Simulation summary

| formula | space group | system | functional | volume [Å³ per atom] |
|---|---|---|---|---|
| BaScCuS3 | Cmcm | - | DFT (PBEsol) | 20.7 |
| Mo$_2$Ga$_2$C (molybdenum gallium carbide) | P6$_3$/mmc | -0.8% axial strain in the [0001] direction | SevenNet-l3i5 (machine-learned potential) | 14.8 |